Simulation summary

r2SCAN+rVV10 predicts that monoclinic K3Tb2SbTe6 [No. 12] (remark: 4f levels left out) has a calculated band gap of 2.1 eV.

DFT (r2SCAN) predicts that monoclinic Fe5C2 [No. 15] has a calculated band gap of 0.0 eV.

hybrid DFT (HSE06) predicts that monoclinic Co5(TeO3)4Cl2 [No. 15] has a calculated band gap of 4.1 eV.

r2SCAN+U+rVV10 gives triclinic FeOF3 [No. 2] a calculated band gap of 1.5 eV.

hybrid DFT (HSE06) predicts that monoclinic Ag4O3 [No. 15] has a calculated band gap of 0.0 eV.

GW (G₀W₀@r2SCAN) predicts that monoclinic BaSn2O3 [No. 15] has a calculated band gap of 2.3 eV.

hybrid DFT (HSE06) predicts that orthorhombic ZnTeO4 [No. 30] has a calculated band gap of 2.3 eV.

hybrid DFT (HSE06) predicts that NH4I phase III has a calculated band gap of 4.7 eV.

hybrid DFT (HSE06) gives rhombohedral Pb8Y6OF32 [No. 148] a calculated band gap of 5.6 eV.

hybrid DFT (HSE06) gives monoclinic ordered La3BiTe1.5S0.5 [No. 12] a calculated band gap of 0.0 eV.

Experimentally, MgHg2 (I4/mmm) has a band gap of 0 eV (tI6 (MoSi2), a metal, no gap). DFT (r2SCAN) predicts that MgHg2 [I4/mmm] has a calculated band gap of 0.0 eV.

DFT (r2SCAN) gives tetragonal Mg3Rh4Sn [No. 123] a calculated band gap of 0.0 eV.

hybrid DFT (HSE06) gives cubic Cs2PCl7 [No. 225] a calculated band gap of 1.9 eV.

DFT (r2SCAN) gives rhombohedral LaAl3H12 [No. 166] a calculated band gap of 3.8 eV.

hybrid DFT (HSE06) gives Ca2VWO6 [P21/c] a calculated band gap of 1.3 eV.

r2SCAN+rVV10 gives orthorhombic PdGeTe4 [No. 36] a calculated band gap of 0.0 eV.

hybrid DFT (HSE06) gives rhombohedral TlAgO2 [No. 166] a calculated band gap of 0.3 eV.

hybrid DFT (HSE06) predicts that monoclinic AuIn3Sn [No. 12] has a calculated band gap of 0.0 eV.

hybrid DFT (HSE06) gives tetragonal CsCdBrCl2 [No. 123] a calculated band gap of 2.6 eV.

GW (G₀W₀@r2SCAN) predicts that rhombohedral Sc3AlO6 [No. 148] has a calculated band gap of 7.3 eV.

DFT (r2SCAN) predicts that LiLaOS [P4/nmm] has a calculated band gap of 3.7 eV.

hybrid DFT (HSE06) predicts that monoclinic CeTbEr2N4 [No. 10] (remark: 4f levels left out) has a calculated band gap of 0.0 eV.

hybrid DFT (HSE06) predicts that trigonal PdAlPaO6 [No. 149] has a calculated band gap of 3.4 eV.

hybrid DFT (HSE06) gives monoclinic Mn3Rh2Se8 [No. 12] a calculated band gap of 0.6 eV.